When the GdAg<sub>2</sub> (001) surface (space group I4/mmm) (13.9 Å thick layer) is calculated with DFT-r2SCAN, the net magnetic moment μ is 2.48 Bohr magnetons per atom.

When HfZrNiGeSi (space group Cm) is calculated with AM05 (remark: doubtful: it includes the strain energy of another functional's geometry), the E<sub>mix</sub> (ref. Hf<sub>2</sub>NiGeSi and Zr<sub>2</sub>NiGeSi, both C2/m) is 0.592 meV per atom.

When neutral interstitial tellurium in tetragonal Cu6NbWTe8 (space group No. 115) (32-atom host supercell) is calculated with DFT-r2SCAN, the electronic density of states near the Fermi level (within about 0.4 eV) is 0.270 states/eV per atom.

We ran BEEF-vdW on a neutral vacancy on the Bi sublattice (VBi) (site 2 of 2) in La<sub>8</sub>Bi<sub>4</sub>SbTe<sub>3</sub> (space group R-3m) (calculated in a cell of 32 atoms) and found that its electronic density of states near the Fermi level (within about 0.4 eV) is 0.737 states/eV per atom.